Calculated properties

crystal, system, theory, remark, result
gas-phase ligand exchange Mo(CH2CHCH2)Cp(CO)2 + SiH2Cl2 → MoCpCl(CO)2 + SiH2ClCH2CHCH2, -, transition-state theory with Eckart tunneling on ωB97M-V//ωB97X-D3(BJ), "not checked against measurements; part of the path wasn't followed, so the barrier may be higher", high-pressure-limit log₁₀(reaction efficiency per collision) at 100 °C -26.5; high-pressure-limit log₁₀(reaction efficiency per collision) at 200 °C -22.2; high-pressure-limit log₁₀(reaction efficiency per collision) at 300 °C -19.4; high-pressure-limit log₁₀(reaction efficiency per collision) at 400 °C -17.4
"hydroxylated ZrO2(-111) in the monoclinic phase, with 4.5 bridging OH/nm²", "reaction Hf(NEtMe)4 → Hf(NEtMe)3* + NEtMe* (with further changes of bonds; Hf(NEtMe)4 = tetrakis(ethylmethylamido)hafnium), 1.33 nm² cell, gas at 10 Pa", transition-state theory on ωB97M-V//r2SCAN+rVV10, r2SCAN+rVV10 missed its lab check on sticking probabilities; a higher saddle may lie on the way; an upper limit; no saddle was found, log10 of the reactive sticking probability at 250 °C 0.0